1. Sr2CuGaO3S (#129), temperature: 300: DFT-HSE06 κL along c at room temperature (HSE06, phonon BTE) 1.69 W/m·K
2. PtPb (#194), (10-10) surface plane: DFT-r2SCAN electron work function 4.1 eV
3. B3 AlAs: AMSET without the carriers' screening of phonons (r²SCAN's bands fitted to HSE06's, with spin-orbit coupling) μe (AMSET, 600 K) 123 cm²/(V s), n-type PF_max at 600 K calculated with AMSET 26.2 μW/(cm K²), S (AMSET, ne = 10¹⁹ cm⁻³, T = 600 K) -344 μV/K, zT_max (n-type, 600 K, assumed κ_lat) 0.93, second-best-axis μn at 600 K computed with AMSET 123 cm²/(V s), electron POP scattering rate at 600 K (undoped crystal) 36.8 per ps
4. γ-NaFeO2: r²SCAN+U with independent particles and r²SCAN+U's gap, at long wavelengths independent-particle birefringence Δn in the long-wavelength limit 0.023, long-wavelength refractive index (IPA) 1.91